When CuSnSbSe3 (P21/m) is calculated with hybrid DFT (HSE06), the calculated largest energy gap near the Fermi level is 0.817 eV and the calculated ε(lowest unoccupied) − ε(highest occupied) is 0.817 eV.

We ran DFT (r2SCAN) on substitutional aluminum on the germanium site in tetragonal copper cadmium germanium selenide (1 in 4) and found that its cell length a is 5.750 Å, its c is 11.15 Å, its avg. dopant–NN distance (4 neighbors) is 2.396 Å and its lattice volume change on a per-atom basis is -0.183 %.

When the (110) surface of WMn2Ga (P4/mmm) (6.3 Å film) is calculated with DFT (PBEsol), the surface energy σ is 2.41 J/m^2.

When Hf4Bi2AsP (P-3m1) is calculated with DFT (PBEsol), the N(E) within ~0.4 eV of E_F is 0.286 states/eV per atom.

When substitutional hafnium on the chromium site in C40 chromium disilicide (P6_222) (1 in 9) is calculated with DFT (r2SCAN), the cell length a is 4.456 Å, the c is 6.333 Å, the avg. dopant–NN distance (10 neighbors) is 2.603 Å and the lattice volume change on a per-atom basis is 4.376 %.

When a neutral Sn interstitial in SnGe4Si7 (P3m1) (36-atom cell, from the pure elements) is calculated with DFT-LDA (remark: doubtful: it includes the strain energy of another functional's geometry), the defect formation energy is 2.52 eV.

We ran DFT (r2SCAN) on Ti2RuAl3 (P6_3/mmc) and found that its formation energy is -0.55 eV per atom.

When substitutional hafnium on the strontium site in Sr2MgAg3Bi4 (C222) (1 in 6) is calculated with DFT (PBEsol), the cell length a is 6.766 Å, the b lattice parameter is 6.848 Å, the c is 12.15 Å, the avg. dopant–NN distance (16 neighbors) is 3.802 Å and the lattice volume change on a per-atom basis is 0.344 %.

When Pb substituting for Hf in Hf6Zr2N (Fm-3m) (1 in 24) is calculated with DFT (r2SCAN) (remark: doubtful), the substitutional energy is 0.39 eV.

When substitutional germanium on the tantalum site in gadolinium tantalate (GdTaO4) (P2/c) (1 in 4) is calculated with vdW-DF2, the net μ_spin per cell is 27 μB and the largest atomic spin magnetic moment is 6.752 μB.

We ran DFT (r2SCAN) on a neutral missing sulfur atom in Y8PSe4S3 (R-3m) (32-atom cell, from the pure elements) and found that its defect formation energy is 4.86 eV.

When a 2D form of ruthenium monosulfide (RuS) (P4/nmm) (2 layers) is calculated with r²SCAN+rVV10+SOC, the N(E) within ~0.2 eV of E_F is 0.281 states/eV per atom.